DFT results

Calculations on a C atom (in C14H16Ru; bonded to 2 H and 2 C; one of 2 alike) of reacted Ru(EtCp)2 (split into C14H16Ru (on Ru) and 2 × H (on Ru)) on pristine ruthenium (0001) substrate (coverage 0.99 per nm²) with PBEsol ΔSCF on r2SCAN+rVV10 geometries (remark: its lab check passed, but had no case like this; other products may be lower; the hole is probably overscreened in this small cell; a charge-transfer final state, so the main line may lie higher) yield a C 1s BE (vs. EF, one-point calibration to experiment) of 285.65 eV.
With HSE06 ΔSCF on r2SCAN+rVV10 geometries, we obtain for a C atom (in C4H10AlO; bonded to 3 H and Al) of reacted AlMe2(OiPr) (split into C4H10AlO (on O) and CH3 (on Si)) on amorphous SiO2 with 4.1 OH per nm² (coverage 0.69 per nm²) (remark: its lab check passed, but had no case like this; one small patch, and a learned potential made the glass; the surface is metastable, as it has a lower form; other products may be lower) a binding energy Eb of the carbon 1s level with respect to the vacuum level of the surface without adsorbates (calibrated to one measured line) of 289.69 eV.